DFT results

Formula; Space group; Case; Theory; Result
CdIn4As4Se; R3m; -; HSE06 with spin–orbit coupling; "undoped conductivity over relaxation time (300 K) 0.0010 ×10¹⁸ per Ω m s; undoped conductivity over relaxation time (600 K) 0.079 ×10¹⁸ per Ω m s; undoped conductivity over relaxation time (900 K) 0.41 ×10¹⁸ per Ω m s"
AlSiTe3; P-31m; electrons as charge carriers; r²SCAN with spin–orbit coupling; "Seebeck coefficient at 600 K (doping 1e+18 per cm³) -610 μV/K; Seebeck coefficient at 600 K (doping 1e+19 per cm³) -413 μV/K; Seebeck coefficient at 600 K (doping 1e+20 per cm³) -226 μV/K; Seebeck coefficient at 600 K (doping 1e+21 per cm³) -85 μV/K"